r²SCAN gives Sc on Hf's site next to a vacancy of O in monoclinic HfO2 (P21/c) (in its lowest form at each charge) (remark: the supercell may bias an open shell's anisotropy; not checked against measurements) a slope of the defect formation energy versus biaxial strain in the (001) plane (tensile positive) for charge state 0 of 24 meV/% and a strain coefficient of the formation energy for uniaxial stress along [100], tension positive, charge state q = 0 of -5 meV/%.
DD-r²SCAN gives a calcium atom occupying an aluminum lattice site next to a nitrogen atom occupying an oxygen lattice site (CaAl–NO) in corundum (alumina) (in its lowest form at each charge) (remark: the supercell may bias an open shell's anisotropy; not checked against measurements) a biaxial strain coefficient of the formation energy ((001) plane, tensile strain positive) in charge state -1, Fermi energy at the valence-band maximum of -567 meV/%, a strain derivative of the defect formation energy for uniaxial stress along [100] (tensile strain positive), charge state -1, E_F at the VBM, minimum over defect orientations of -202 meV/% and a max. dE_f/dε over orientations (uniaxial stress ∥ [100], tensile ε > 0, q = -1, E_F = E_VBM) of -199 meV/%.
DD-r²SCAN gives a silicon atom occupying a gallium lattice site next to a zinc atom occupying a gallium lattice site (SiGa–ZnGa) in monoclinic gallium oxide (in its lowest form at each charge) (remark: the supercell may bias an open shell's anisotropy; not checked against measurements) a biaxial strain coefficient of the formation energy ((001) plane, tensile strain positive) in charge state +1, Fermi energy at the valence-band maximum of -26 meV/% and a linear coefficient of E_f(ε) for uniaxial stress in the [100] direction, ε > 0 in tension, charge state +1, ε_F at the VBM of -30 meV/%.
HSE predicts that a vanadium atom occupying a hafnium lattice site in HfSiO4 (hafnium silicate) (I41/amd, No. 141) (in its lowest form at each charge) (remark: the supercell may bias an open shell's anisotropy; not checked against measurements) has a slope of the defect formation energy versus biaxial strain in the (001) plane (tensile positive) for charge state 0 of 131 meV/% and a strain coefficient of the formation energy for uniaxial stress along [100], tension positive, charge state q = 0 of 62 meV/%.
r²SCAN predicts that Hf on Si's site next to Hf on Si's site in beta-Si3N4 (P63/m) (in its lowest form at each charge) (remark: the supercell may bias an open shell's anisotropy; not checked against measurements) has a biaxial strain coefficient of the formation energy ((001) plane, tensile strain positive) in charge state -1, Fermi energy at the valence-band maximum of -465 meV/%, a strain derivative of the defect formation energy for uniaxial stress along [100] (tensile strain positive), charge state -1, E_F at the VBM, minimum over defect orientations of -173 meV/% and a max. dE_f/dε over orientations (uniaxial stress ∥ [100], tensile ε > 0, q = -1, E_F = E_VBM) of -58 meV/%.
r²SCAN gives a vanadium atom occupying a zirconium lattice site in monoclinic zirconia (in its lowest form at each charge) (remark: the supercell may bias an open shell's anisotropy; not checked against measurements) a slope of the defect formation energy versus biaxial strain in the (001) plane (tensile positive) for charge state 0 of 133 meV/% and a strain coefficient of the formation energy for uniaxial stress along [100], tension positive, charge state q = 0 of 36 meV/%.
DD-r²SCAN predicts that a Re-for-Sn substitution in cassiterite (SnO2) (most stable geometry for each charge state) (remark: the supercell may bias an open shell's anisotropy; not checked against measurements) has a slope of the defect formation energy versus biaxial strain in the (001) plane (tensile positive) for charge state 0 of 38 meV/% and a strain coefficient of the formation energy for uniaxial stress along [100], tension positive, charge state q = 0 of 7 meV/%.
DD-r²SCAN gives N on O's site next to Na on Mg's site in MgO (Fm-3m) (in its lowest form at each charge) (remark: the supercell may bias an open shell's anisotropy; not checked against measurements) a min. slope of formation energy vs. (001) biaxial tensile strain across orientational variants of the defect, charge 0 of -140 meV/%, a (dE_f/dε_∥)_max over orientations, (001) biaxial strain, tension positive, q = 0 of -123 meV/%, a minimum ∂E_form/∂ε over orientations, uniaxial tension along [110] with lateral relaxation, charge state 0 of -103 meV/% and a strain derivative of the defect formation energy for uniaxial stress along [110] (tensile strain positive), charge state 0, maximum over defect orientations of -28 meV/%.
r²SCAN predicts that a magnesium atom occupying a hafnium lattice site next to a titanium atom occupying a hafnium lattice site (MgHf–TiHf) in HfZrO4 (HZO) (Pc, No. 7) (an ordered alloy, in its lowest form at each charge) (remark: the pair may not be bound; the supercell may bias an open shell's anisotropy; not checked against measurements) has a biaxial strain coefficient of the formation energy ((001) plane, tensile strain positive) in charge state -3, Fermi energy at the valence-band maximum of -8 meV/% and a linear coefficient of E_f(ε) for uniaxial stress in the [100] direction, ε > 0 in tension, charge state -3, ε_F at the VBM of 57 meV/%.
HSE gives a phosphorus atom occupying a silicon lattice site next to an oxygen monovacancy (PSi–VO) in ZrSiO4 (zirconium silicate) (I41/amd, No. 141) (in its lowest form at each charge) (remark: the supercell may bias an open shell's anisotropy; not checked against measurements) a slope of the defect formation energy versus biaxial strain in the (001) plane (tensile positive) for charge state 0 of 19 meV/%, a minimum ∂E_form/∂ε over orientations, uniaxial tension along [100] with lateral relaxation, charge state 0 of 4 meV/% and a strain derivative of the defect formation energy for uniaxial stress along [100] (tensile strain positive), charge state 0, maximum over defect orientations of 14 meV/%.
HSE predicts that a sodium atom occupying a calcium lattice site next to hydrogen at an interstitial site (Na_Ca–H_i) in CaF2 (calcium fluoride) (Fm-3m, No. 225) (in its lowest form at each charge) (remark: the supercell may bias an open shell's anisotropy; not checked against measurements) has a biaxial strain coefficient of the defect formation energy ((001) plane, tensile positive), lowest value over all orientations, charge state +1, Fermi energy at the valence-band edge of -143 meV/%, a biaxial strain coefficient of the defect formation energy ((001) plane, tensile positive), highest value over all orientations, charge state +1, Fermi energy at the valence-band edge of -19 meV/%, a strain derivative of the defect formation energy for uniaxial stress along [110] (tensile strain positive), charge state +1, E_F at the VBM, minimum over defect orientations of -64 meV/% and a max. dE_f/dε over orientations (uniaxial stress ∥ [110], tensile ε > 0, q = +1, E_F = E_VBM) of -1 meV/%.